Computed values

formula & space group & case & theory & remark & result \\
\hline
NiSrF$_{6}$ & R-3m, #166 & (11-20) plane strained biaxially by -4.5% & r²SCAN+rVV10 & - & strain energy 26.64 meV per atom; mean in-plane stress σ$_{∥}$ (positive = tensile) -9.051 GPa \\
In2Ga3AsBi4 & R3m & - & r2SCAN & - & density 6.848 g cm⁻³; mean nearest-neighbour (NN) spacing 2.730 angstrom; unit-cell edge length a 4.516 angstrom; c 55.60 angstrom; mean distance d$_{avg}$ of the 4 nearest atoms from the Ga site 2.735 angstrom \\
Ag9Pt & P4/mmm & - & GFN1-xTB (tight binding) & without LO-TO splitting & ω$_{max}$(Γ) 162 cm-1 \\
Cu$_{3}$Zr$_{2}$ & P4/nmm, #129 & - & r2SCAN & - & lowest zone-centre optic mode frequency (negative when imaginary) 57.26 cm-1 \\